Compound	Symmetry	Functional	Result
orthorhombic Co3 Pd1 Zr8	C222	r2SCAN	electrons per atom (filled shells, Zr 4d) 3.1; band centre from the Fermi level (filled shells, Zr 4d) -1.62 eV; electrons per atom (filled shells, Co 3d) 7.9; band centre from the Fermi level (filled shells, Co 3d) -2.03 eV; electrons per atom (filled shells, Pd 4d) 9.1; band centre from the Fermi level (filled shells, Pd 4d) -4.33 eV
tetragonal Ge2 Nb2 Zr1	P4/mbm	r2SCAN	absorption of a small sphere in water (400 to 700 nm) 13 μm²/μm³; absorption of a small sphere in water (700 to 1350 nm) 4.5 μm²/μm³